[DFT-r2SCAN] Pd3Co5 (P3m1), (11-20) slab, 5.2 Å film: electronic density of states near the Fermi level (within about 0.2 eV) = 0.773 states/eV per atom, spin polarization near the Fermi level = -52.97 %, highest spin magnetic moment among all atomic sites = 2.191 μB
[HISS+SOC] CoRuLaB2 (I-4m2), (100) slab, 7.5 Å film: electronic density of states near the Fermi level (within about 0.2 eV) = 0.344 states/eV per atom
[DFT-HSE06] Ti2NbCN2 (I4mm), (110) surface, 10.7 Å film: electronic density of states near the Fermi level (within about 0.2 eV) = 0.288 states/eV per atom
[N12] SnZrHf (P4/nmm): electronic density of states near the Fermi level (within about 0.2 eV) = 0.717 states/eV per atom
[DFT-PBEsol] CrMo2VN4 (P-6m2): electronic density of states near the Fermi level (within about 0.2 eV) = 0.464 states/eV per atom, isotropic shear modulus μ (Hill approximation) = 250.2 GPa, VRH-averaged elastic modulus E = 614.3 GPa, elastic modulus C11 = 646.9 GPa, elastic modulus C12 = 197.7 GPa, elastic modulus C13 = 217.1 GPa
[optPBE-vdW] CuCo2Zr3 (P4/mmm), (110) slab, 9.0 Å film: electronic density of states near the Fermi level (within about 0.2 eV) = 1.095 states/eV per atom
[HISS] Ni4TiMg3 (P4/mmm), (110) slab, 10.5 Å film: electronic density of states near the Fermi level (within about 0.2 eV) = 0.412 states/eV per atom
[r2SCAN-L] ZnAuCaSr (Amm2): electronic density of states near the Fermi level (within about 0.2 eV) = 0.671 states/eV per atom, mean Fermi speed = 4.176 10⁵ m/s